Relaxed structures from a DFT study of the Al vacancy at the perfect basal screw dislocation in AlN (P63mc)

They can include metastable forms and reference structures, such as a clean host or a free molecule. Learned potentials proposed many of the starting structures, and made any amorphous part.

The defect in the dipole's cell (Al287N288, charge +2, net moment 1 μB), relaxed in r2SCAN:
575
Lattice="16.2484 -14.9327 1.5532 16.1962 14.9327 -1.5536 0 0 12.4276" pbc="T T T"
N 22.715 7.219 -0.695
Al 10.144 7.733 -0.57
Al 20.923 7.8 -0.519
N 20.937 9.69 -0.474
N 20.901 4.739 -0.446
Al 11.943 5.264 -0.384
N 11.936 7.159 -0.426
N 17.331 7.189 -0.392
Al 15.539 7.765 -0.367
N 15.547 9.659 -0.353
Al 11.959 10.215 -0.42
Al 17.338 10.26 -0.362
N 15.532 4.687 -0.303
Al 17.316 5.299 -0.335
N 17.33 12.156 -0.283
N 11.922 2.188 -0.177
N 17.296 2.2 -0.187
Al 15.507 2.793 -0.168
Al 15.542 12.734 -0.246
N 15.523 -0.303 0.096
Al 11.952 0.287 0.145
Al 17.281 0.305 0.05
N 3.763 2.209 0.197
Al 29.032 2.789 0.231
Al 15.547 -2.2 0.255
N 10.196 -0.302 0.343
N 11.962 -2.796 0.351
Al 20.988 -2.163 0.37
Al 10.176 -2.186 0.496
N 25.279 2.176 0.528
Al 7.434 2.789 0.526
N 10.157 -5.26 0.623
Al 24.915 0.304 0.609
N 7.431 4.685 0.595
Al 25.409 5.302 0.632
Al 22.77 -4.664 0.693
N 22.796 -2.739 0.695
Al 23.527 2.848 0.794
Al 23.631 7.799 0.84
Al 6.536 -4.655 0.911
N 23.603 4.718 0.859
N 26.409 -5.3 0.974
N 6.525 -2.757 0.953
Al 9.218 5.255 0.963
N 9.211 7.158 0.959
Al 26.45 -2.21 1.132
Al 19.997 5.33 1.111
N 20.02 7.212 1.053
Al 12.85 7.743 1.131
N 12.859 9.636 1.131
Al 20.03 10.271 1.099
N 28.216 -2.82 1.233
Al 4.736 -2.187 1.17
N 9.172 2.189 1.231
N 19.968 2.23 1.24
N 12.847 4.677 1.19
N 18.216 4.71 1.221
Al 14.637 5.273 1.24
N 14.641 7.168 1.186
Al 18.227 7.787 1.154
N 18.237 9.678 1.18
Al 14.65 10.24 1.202
Al 6.479 0.333 1.31
Al 18.179 2.819 1.336
N 14.646 12.138 1.292
Al 18.233 12.748 1.277
N 4.719 -0.29 1.382
N 26.459 -0.329 1.417
N 14.62 2.191 1.408
Al 12.832 2.784 1.361
N 31.767 -0.299 1.461
Al 1.114 0.305 1.475
Al 19.969 0.345 1.504
Al 28.185 0.3 1.456
N 18.229 -0.293 1.605
Al 14.634 0.292 1.635
N 14.619 -12.749 1.699
Al 18.231 -12.129 1.718
N 12.864 -0.303 1.717
N 14.655 -2.791 1.828
Al 18.257 -2.196 1.814
N 28.096 2.197 1.77
Al 4.671 2.812 1.791
N 12.846 -10.256 1.948
N 18.242 -10.23 1.859
Al 14.642 -9.653 1.877
Al 20.034 -9.635 1.943
N 14.64 -7.759 1.93
Al 18.243 -7.158 1.942
N 18.261 -5.259 1.923
Al 14.648 -4.685 1.918
N 20.068 -2.759 1.927
Al 12.862 -2.198 1.877
Al 9.219 0.274 1.89
N 20.04 -7.737 2.031
Al 12.846 -7.167 2.002
N 12.856 -5.277 2.003
Al 20.054 -4.666 1.999
N 6.429 2.188 1.951
Al 26.304 2.799 2.015
N 9.239 -2.763 2.096
N 26.328 4.682 2.147
Al 6.491 5.264 2.135
N 9.225 -7.742 2.18
Al 9.247 -4.661 2.189
N 23.981 -0.334 2.18
Al 23.667 -7.178 2.263
N 23.69 -5.263 2.254
Al 23.75 -2.22 2.303
N 7.452 -5.239 2.443
Al 22.709 5.31 2.447
N 22.724 7.2 2.412
Al 25.5 -4.724 2.515
Al 7.456 -2.176 2.497
N 22.623 2.29 2.451
Al 10.147 7.717 2.521
N 25.515 -2.832 2.63
Al 22.488 0.489 2.642
N 10.152 4.677 2.56
Al 20.93 7.795 2.592
N 20.941 9.686 2.632
N 3.825 -2.768 2.723
N 7.503 -0.282 2.713
N 20.905 4.749 2.663
Al 11.946 5.258 2.72
N 11.941 7.152 2.676
N 17.334 7.186 2.715
Al 15.541 7.762 2.737
N 15.55 9.656 2.748
Al 11.961 10.202 2.678
Al 17.34 10.26 2.744
Al 29.11 -2.211 2.817
Al 10.147 2.788 2.772
Al 20.839 2.881 2.75
N 15.537 4.684 2.803
Al 17.322 5.295 2.775
N 17.336 12.155 2.823
N 11.925 2.188 2.931
N 17.311 2.2 2.923
Al 15.519 2.789 2.941
Al 15.549 12.734 2.858
N 2.021 -0.286 3
N 29.096 -0.308 2.992
Al 3.804 0.32 2.983
Al 30.878 0.294 3.039
N 20.929 -0.272 3.142
Al 17.33 0.304 3.148
Al 25.541 0.259 3.118
N 17.323 -12.73 3.245
N 15.556 -0.298 3.198
Al 15.535 -12.141 3.269
Al 11.956 0.288 3.256
N 3.761 2.212 3.304
Al 29.037 2.791 3.335
N 15.542 -10.246 3.414
Al 17.336 -9.645 3.419
N 17.359 -2.779 3.381
Al 15.558 -2.196 3.36
N 20.942 -10.222 3.495
Al 11.935 -9.655 3.527
N 17.34 -7.748 3.486
Al 15.543 -7.165 3.481
N 15.555 -5.27 3.472
Al 17.346 -4.677 3.464
N 11.963 -2.793 3.461
Al 20.987 -2.191 3.486
N 10.198 -0.299 3.454
N 11.935 -7.761 3.563
Al 20.95 -7.161 3.599
N 20.973 -5.251 3.576
Al 11.955 -4.683 3.563
Al 10.177 -2.184 3.606
N 25.389 2.143 3.574
Al 7.433 2.797 3.633
Al 10.145 -7.152 3.716
N 10.158 -5.259 3.729
N 7.427 4.698 3.705
Al 25.429 5.296 3.733
N 22.741 -7.768 3.78
Al 22.767 -4.67 3.777
N 22.784 -2.745 3.825
Al 23.639 7.796 3.945
Al 6.536 -4.648 4.021
Al 23.629 2.814 3.958
N 23.638 4.697 3.97
N 26.414 -5.324 4.066
N 6.524 -2.753 4.061
Al 9.22 5.25 4.068
N 9.214 7.152 4.061
Al 26.435 -2.268 4.245
Al 20.005 5.331 4.228
N 20.023 7.212 4.161
Al 12.857 7.729 4.231
N 12.87 9.621 4.228
Al 20.033 10.268 4.207
N 28.218 -2.833 4.344
Al 4.735 -2.184 4.276
N 9.171 2.199 4.338
N 12.851 4.675 4.297
N 18.226 4.705 4.33
Al 14.644 5.267 4.347
N 14.648 7.161 4.292
Al 18.229 7.784 4.261
N 18.239 9.675 4.286
Al 14.661 10.231 4.304
Al 6.478 0.336 4.414
N 19.99 2.223 4.358
N 14.661 12.129 4.397
Al 18.239 12.746 4.384
N 4.718 -0.286 4.486
N 14.629 2.19 4.515
Al 12.839 2.781 4.468
Al 18.197 2.811 4.451
N 26.479 -0.378 4.568
N 31.782 -0.299 4.569
Al 1.124 0.306 4.582
Al 28.225 0.277 4.587
N 18.251 -0.292 4.721
Al 14.659 0.291 4.741
Al 19.998 0.341 4.678
N 14.628 -12.74 4.807
Al 18.226 -12.13 4.823
N 12.88 -0.3 4.824
N 14.665 -2.787 4.935
Al 18.258 -2.191 4.925
N 28.133 2.174 4.888
Al 4.673 2.818 4.898
N 18.238 -10.232 4.966
Al 14.642 -9.653 4.982
Al 20.03 -9.639 5.045
N 14.643 -7.759 5.035
Al 18.237 -7.159 5.047
N 18.25 -5.26 5.028
Al 14.654 -4.683 5.025
N 20.06 -2.77 5.038
Al 12.87 -2.196 4.984
Al 9.217 0.279 4.998
N 12.844 -10.252 5.054
N 20.034 -7.744 5.13
Al 12.848 -7.169 5.107
N 12.861 -5.277 5.109
Al 20.037 -4.675 5.101
N 6.429 2.193 5.058
Al 26.354 2.788 5.106
N 9.238 -2.763 5.203
N 26.348 4.673 5.246
Al 6.493 5.276 5.25
N 9.234 -7.746 5.287
Al 23.666 -7.212 5.349
N 23.681 -5.312 5.336
Al 9.248 -4.66 5.296
N 7.454 -5.242 5.547
Al 23.731 -2.245 5.461
Al 22.728 5.311 5.547
N 22.728 7.201 5.511
Al 25.49 -4.789 5.596
Al 7.456 -2.173 5.604
N 22.661 2.265 5.565
Al 10.155 7.698 5.622
N 25.499 -2.915 5.719
N 23.916 -0.46 5.745
N 10.15 4.691 5.672
Al 20.935 7.791 5.701
N 20.942 9.684 5.741
N 3.829 -2.77 5.829
N 7.5 -0.278 5.82
N 20.923 4.744 5.77
Al 11.95 5.256 5.827
N 11.947 7.15 5.783
N 17.337 7.181 5.822
Al 15.545 7.755 5.844
Al 11.988 10.165 5.781
Al 29.127 -2.24 5.918
Al 10.146 2.796 5.881
Al 20.878 2.873 5.866
N 15.542 4.681 5.912
Al 17.329 5.288 5.884
N 15.553 9.649 5.855
Al 17.344 10.256 5.851
N 17.344 12.151 5.93
N 11.921 2.192 6.034
N 17.325 2.197 6.035
Al 15.53 2.784 6.05
Al 15.561 12.728 5.965
N 2.031 -0.287 6.106
N 29.123 -0.337 6.11
Al 3.81 0.323 6.089
Al 25.504 0.271 6.102
Al 30.906 0.288 6.148
Al 22.53 0.513 6.108
N 15.58 -0.295 6.312
N 20.917 -0.291 6.301
Al 17.369 0.303 6.275
N 17.325 -12.73 6.354
Al 15.536 -12.14 6.378
Al 11.954 0.29 6.357
N 3.764 2.216 6.41
N 15.54 -10.246 6.523
Al 17.335 -9.645 6.527
N 17.369 -2.772 6.498
Al 15.566 -2.194 6.471
Al 29.039 2.784 6.453
N 20.944 -10.212 6.603
Al 11.946 -9.656 6.635
N 17.341 -7.748 6.595
Al 15.544 -7.165 6.589
N 15.559 -5.27 6.581
Al 17.351 -4.672 6.577
N 11.963 -2.795 6.564
Al 20.968 -2.197 6.6
N 10.197 -0.299 6.557
N 11.941 -7.763 6.67
Al 20.925 -7.182 6.707
N 20.924 -5.284 6.683
Al 11.956 -4.685 6.668
Al 10.177 -2.184 6.711
N 25.428 2.127 6.667
Al 7.434 2.8 6.74
Al 10.151 -7.154 6.823
N 10.159 -5.26 6.835
Al 22.706 -4.779 6.824
N 7.43 4.705 6.812
Al 25.449 5.287 6.84
N 22.743 -7.736 6.9
N 22.724 -2.882 6.909
Al 23.645 7.784 7.049
Al 6.538 -4.653 7.129
Al 23.656 2.842 7.076
N 23.663 4.73 7.061
N 26.425 -5.34 7.168
N 6.525 -2.756 7.168
Al 9.217 5.269 7.181
N 9.209 7.193 7.176
Al 26.441 -2.434 7.272
Al 20.014 5.316 7.338
N 20.025 7.202 7.267
Al 12.858 7.724 7.346
N 12.871 9.615 7.347
Al 20.033 10.268 7.314
N 28.235 -2.872 7.443
Al 4.737 -2.185 7.384
N 9.17 2.198 7.443
N 12.849 4.678 7.405
N 18.231 4.697 7.439
N 14.648 7.161 7.399
Al 18.232 7.78 7.367
N 18.239 9.672 7.395
Al 14.665 10.224 7.413
Al 6.479 0.337 7.522
N 20.011 2.203 7.465
Al 14.642 5.267 7.451
N 14.67 12.118 7.5
Al 18.239 12.745 7.494
N 26.532 -0.491 7.582
N 4.719 -0.287 7.594
N 14.619 2.191 7.615
Al 12.833 2.784 7.572
Al 18.221 2.798 7.563
N 31.806 -0.305 7.675
Al 1.139 0.306 7.689
Al 28.318 0.27 7.691
Al 14.643 0.292 7.835
N 14.632 -12.747 7.923
Al 18.228 -12.129 7.93
N 12.869 -0.301 7.924
N 18.301 -0.28 7.87
Al 20.114 0.328 7.901
N 14.659 -2.792 8.036
Al 18.27 -2.18 8.048
N 28.118 2.135 8.01
Al 4.674 2.817 8.007
N 18.237 -10.232 8.073
Al 14.641 -9.655 8.093
N 14.641 -7.762 8.143
N 18.259 -5.258 8.141
Al 14.651 -4.686 8.131
Al 12.866 -2.196 8.088
Al 9.217 0.278 8.103
N 12.843 -10.263 8.171
Al 20.029 -9.642 8.16
N 20.032 -7.749 8.249
Al 12.847 -7.172 8.217
Al 18.238 -7.158 8.157
N 12.858 -5.28 8.216
Al 20.047 -4.661 8.231
N 20.078 -2.746 8.175
N 6.43 2.193 8.163
N 9.238 -2.765 8.308
Al 26.318 2.718 8.252
N 9.247 -7.751 8.394
Al 9.248 -4.663 8.402
N 26.34 4.631 8.369
Al 6.495 5.279 8.357
Al 23.659 -7.171 8.476
N 23.671 -5.182 8.476
Al 23.688 -2.882 8.481
N 22.733 2.306 8.601
Al 22.718 5.302 8.641
N 22.725 7.199 8.614
N 7.457 -5.249 8.653
Al 25.55 -4.848 8.728
Al 7.456 -2.175 8.711
N 25.506 -2.946 8.789
N 25.926 -0.23 8.768
N 10.15 4.69 8.773
Al 10.153 7.715 8.763
Al 20.934 7.79 8.804
N 20.941 9.683 8.848
N 3.829 -2.771 8.937
N 7.5 -0.28 8.926
Al 20.957 2.811 8.941
N 20.922 4.721 8.879
Al 11.947 5.261 8.936
N 11.945 7.157 8.895
N 17.333 7.183 8.926
Al 11.989 10.179 8.902
Al 29.143 -2.247 9.022
Al 10.144 2.796 8.985
N 15.533 4.686 9.018
Al 17.321 5.291 8.982
Al 15.542 7.758 8.954
N 15.549 9.652 8.969
Al 17.341 10.256 8.959
N 17.338 12.151 9.038
N 11.92 2.192 9.14
N 17.296 2.199 9.13
Al 15.511 2.791 9.149
Al 15.553 12.728 9.076
N 2.03 -0.288 9.22
N 29.185 -0.346 9.196
Al 3.81 0.32 9.199
Al 17.302 0.306 9.349
Al 30.935 0.292 9.254
N 15.537 -0.302 9.404
N 17.33 -12.73 9.463
Al 15.542 -12.138 9.488
Al 11.952 0.289 9.462
N 3.765 2.212 9.517
N 15.542 -10.245 9.631
Al 17.337 -9.644 9.635
N 17.351 -2.79 9.594
Al 15.553 -2.199 9.572
N 21.045 -0.245 9.606
Al 29.035 2.788 9.564
N 20.947 -10.212 9.713
Al 11.933 -9.668 9.749
N 17.339 -7.748 9.703
Al 15.541 -7.169 9.697
N 15.552 -5.275 9.687
Al 17.343 -4.682 9.68
N 11.962 -2.795 9.67
Al 21 -2.138 9.737
N 10.195 -0.3 9.663
N 11.938 -7.772 9.779
Al 20.934 -7.177 9.82
N 20.951 -5.276 9.803
Al 11.955 -4.684 9.774
Al 10.176 -2.185 9.817
Al 7.433 2.796 9.846
Al 10.151 -7.153 9.931
N 10.16 -5.26 9.942
N 25.331 2.273 9.917
N 7.43 4.698 9.916
N 22.749 -7.733 10.005
Al 25.435 5.282 9.953
Al 22.719 -4.751 10.087
N 22.777 -2.816 10.059
N 26.566 -0.488 10.06
Al 24.979 0.502 10.147
Al 23.552 2.915 10.115
Al 6.539 -4.657 10.233
N 23.628 4.775 10.199
Al 23.639 7.78 10.154
N 26.425 -5.315 10.314
N 6.525 -2.759 10.274
Al 26.451 -2.386 10.349
Al 9.221 5.255 10.291
N 9.219 7.157 10.289
Al 20.003 5.314 10.423
N 20.021 7.203 10.371
Al 20.03 10.27 10.418
N 28.236 -2.859 10.541
Al 4.737 -2.187 10.491
N 9.171 2.196 10.549
N 12.846 4.679 10.513
N 18.213 4.713 10.543
N 14.643 7.166 10.508
Al 12.853 7.737 10.46
Al 18.229 7.781 10.473
N 12.865 9.629 10.465
N 18.237 9.673 10.502
Al 14.655 10.236 10.525
Al 6.479 0.334 10.63
N 19.942 2.212 10.554
Al 14.637 5.272 10.56
N 14.647 12.135 10.609
Al 18.235 12.746 10.601
N 4.719 -0.289 10.703
Al 28.247 0.279 10.715
N 14.616 2.191 10.724
Al 12.829 2.785 10.681
Al 18.172 2.826 10.65
N 31.793 -0.304 10.796
Al 1.131 0.305 10.804
N 18.141 -0.318 10.945
Al 14.634 0.291 10.944
Al 19.834 0.329 10.883
N 14.631 -12.743 11.028
Al 18.231 -12.129 11.039
N 12.863 -0.303 11.032
N 14.656 -2.792 11.144
Al 18.241 -2.214 11.144
N 28.08 2.151 11.099
Al 4.673 2.813 11.114
N 18.24 -10.231 11.18
Al 14.641 -9.656 11.201
N 18.25 -5.264 11.248
Al 14.649 -4.687 11.238
Al 12.863 -2.198 11.195
Al 9.217 0.275 11.21
N 12.842 -10.262 11.28
Al 20.032 -9.639 11.27
N 14.64 -7.763 11.251
Al 12.846 -7.171 11.322
Al 18.239 -7.161 11.266
N 12.857 -5.28 11.322
Al 20.037 -4.67 11.336
N 20.053 -2.777 11.263
Al 22.268 0.425 11.275
N 6.43 2.189 11.27
N 20.037 -7.743 11.36
N 9.238 -2.766 11.415
N 23.968 -0.308 11.45
Al 26.307 2.8 11.418
N 9.243 -7.753 11.498
Al 9.246 -4.664 11.509
N 26.34 4.682 11.499
Al 6.494 5.267 11.465
Al 23.678 -7.191 11.602
N 23.705 -5.28 11.601
Al 23.765 -2.22 11.597
N 22.598 2.253 11.686
N 7.455 -5.251 11.76
Al 7.456 -2.176 11.817
Al 22.693 5.337 11.76
Al 25.507 -4.721 11.851
N 25.541 -2.797 11.917
N 10.153 4.678 11.883
N 3.826 -2.769 12.043
N 7.501 -0.282 12.034
Al 20.834 2.86 12.046
Al 29.109 -2.231 12.132
Al 10.146 2.79 12.095
N 2.027 -0.289 12.329
N 29.06 -0.327 12.282
Al 3.807 0.318 12.307
N 20.939 -0.251 12.445
Al 30.867 0.285 12.354
N 17.329 -12.73 12.569
Al 15.541 -12.141 12.596
N 15.543 -10.247 12.738
Al 17.337 -9.645 12.742
N 17.345 -2.788 12.709
N 20.945 -10.221 12.819
N 17.339 -7.749 12.811
Al 15.541 -7.168 12.804
N 15.55 -5.274 12.795
Al 17.341 -4.683 12.791
Al 11.938 -9.649 12.858
N 11.937 -7.759 12.886
Al 20.954 -7.16 12.926
N 20.981 -5.252 12.898
Al 11.954 -4.686 12.882
Al 10.145 -7.153 13.037
N 22.747 -7.762 13.114
